DFT results

compound & symmetry & case & method & result \\
\hline
KMgLaMoO$_6$ & F-43m & - & PBE & lattice parameter a 7.946 Å; ρ$_{calc}$ 5.220 g cm⁻³; mean nearest-neighbour distance 2.112 Å \\
Ge$_2$Ga$_2$Te$_5$ & P-3m1 & at 2 GPa & rVV10 & volume 27.2 Å³/atom \\